Computed values

formula; symmetry; system; method; surface energy σ [J m⁻²]
cadmium polonide (CdPo); F4̄3m; (100) surface; DFT (r2SCAN); 0.25
CsI7; Cmcm; (131) surface; r2SCAN+rVV10; 0.08